Simulation summary

amorphous Ga-Zn-O with Ga:Zn = 2:1, O atom (bonded to 2 Ga and 1 Zn; to 2 Ga without the defect; 3.97 Å from the defect) at interstitial H (charge +1; as a hydroxyl; nearest metals Ga at 2.3 Å, Zn at 2.6 Å, Zn at 2.6 Å, Ga at 3.1 Å and Zn at 3.1 Å) by r2SCAN (remark: such values missed their lab check; a learned potential made the glass) => NQCC C_Q for ¹⁷O 5.30 MHz, asymmetry parameter η of the electric field gradient tensor 0.67